We ran GGA-PBEsol on a (100) slab of RhGa<sub>3</sub> [#136] (film thickness 16.2 Å) and found that its WF is 4.49 eV. We ran GGA-PBEsol on a (10-10) slab of Sc<sub>2</sub>Rh<sub>3</sub>Ga [#164] (film thickness 7.6 Å) and found that its WF is 3.88 eV. When a (10-10) slab of CaCu<sub>2</sub>Si [#166] (film thickness 3.5 Å) is calculated with SCAN+rVV10 (remark: doubtful), the WF is 3.24 eV. When a (11-20) slab of Sr<sub>6</sub>Pt<sub>2</sub>Au [#162] (film thickness 7.4 Å) is calculated with SOGGA, the WF is 2.52 eV. When the (001) surface of VPt5Ni6 [Immm] (5.6 Å film) is calculated with GGA-PBEsol, the WF is 5.30 eV. When a (11-20) slab of Nb<sub>4</sub>CuGaC<sub>2</sub> [#187] (film thickness 6.2 Å) is calculated with HSE, the WF is 3.37 eV. When a (001) slab of CaNi<sub>4</sub>Sn<sub>6</sub> [#121] (film thickness 14.0 Å) is calculated with GGA-PBEsol, the WF is 4.37 eV. We ran r²SCAN on a (001) slab of Ta<sub>2</sub>RuPt [#12] (film thickness 14.5 Å) and found that its WF is 4.27 eV. When a (010) slab of TiWNi<sub>2</sub>Si<sub>2</sub> [#11] (film thickness 7.2 Å) is calculated with r²SCAN, the WF is 4.66 eV. When a (110) slab of Ti<sub>6</sub>C<sub>3</sub>O<sub>2</sub> [#12] (film thickness 4.3 Å) is calculated with TM, the WF is 3.38 eV. When a (001) slab of VB<sub>3</sub> [#12] (film thickness 16.5 Å) is calculated with mBEEF, the WF is 4.42 eV. When a (110)-oriented slab of RhPt<sub>4</sub> (t<sub>film</sub> ≈ 9 Å, surface ∥ parent {210}_cubic, outermost Pt → Ni) is calculated with HLE17 (remark: doubtful), the WF is 5.29 eV. We ran GGA-PBEsol on a (010) slab of NbCuSn [#62] (film thickness 3.9 Å) and found that its WF is 4.41 eV. We ran HSEsol on a (110) slab of Co<sub>5</sub>Ga<sub>4</sub>Al [#123] (film thickness 4.0 Å) (remark: doubtful) and found that its WF is 4.43 eV. We ran HSE03 on a (101) slab of La<sub>2</sub>Sb [#129] (film thickness 8.2 Å) and found that its WF is 2.33 eV. When a (101) film of Ca2ScPd3 (about 10 Å thick (on the ordered crystal's own axes), with La for the outermost Ca) is calculated with GGA-PBEsol, the WF is 3.09 eV. We ran GGA-PBEsol on the (010) surface of La2Ni2Ga [C2/c] (11.0 Å film) and found that its WF is 3.04 eV. We ran HSE on a (001) slab of MgYPd [#62] (film thickness 12.8 Å) and found that its WF is 3.05 eV. When a 2D sheet of TiMoReS<sub>6</sub> [#8] (1L) is calculated with DFT-LDA, the WF is 5.71 eV. When a (110) slab of Ta<sub>4</sub>MoCr [#123] (film thickness 4.5 Å) is calculated with HSE03, the WF is 4.61 eV. When a (110) slab of CaAgGa<sub>4</sub> [#12] (film thickness 5.1 Å) is calculated with r²SCAN, the WF is 3.67 eV. When a (11-20) slab of Ta<sub>3</sub>MoGa<sub>2</sub>C<sub>2</sub> [#156] (film thickness 6.2 Å) is calculated with GGA-PBEsol, the WF is 3.94 eV. We ran HISS on the (100) surface of Ag5Al6 [C2/m] (9.3 Å film) and found that its WF is 4.13 eV. When the (100) surface of eta-AuSn4 [Ccce] (9.8 Å film) is calculated with HSE, the WF is 4.24 eV. When a (11-20) slab of MgZr<sub>2</sub>N [#160] (film thickness 6.5 Å) is calculated with r²SCAN, the WF is 3.02 eV. We ran HSE on a (11-20) slab of HfNbWC<sub>3</sub> [#156] (film thickness 7.9 Å) and found that its WF is 3.73 eV. When a (11-20)-oriented slab of KZrTe<sub>2</sub> (approximately 8 Å thick, indexed in the ordered unit cell, with Rb on the outermost K sites) is calculated with GGA-PBEsol, the WF is 3.24 eV. We ran r²SCAN+rVV10 on the (10-10) surface of Zr3FeAl3Si2 [P-62m] (5.7 Å film) and found that its WF is 3.71 eV. When a 2D sheet of Co<sub>2</sub>AsTe<sub>2</sub> [#194] (thickness of 4 layers) is calculated with DFT-LDA, the WF is 4.85 eV. When a (10-10) slab of Y<sub>3</sub>CuAl<sub>3</sub>Si<sub>2</sub> [#189] (film thickness 11.9 Å) is calculated with r²SCAN, the WF is 2.94 eV. We ran MS-PBEl on the (100) surface of MoP2 [Cmc21] (7.8 Å film) and found that its WF is 4.11 eV. When a (11-20) slab of HfV<sub>3</sub>In<sub>2</sub>C<sub>2</sub> [#156] (film thickness 7.6 Å) is calculated with HSE, the WF is 3.50 eV.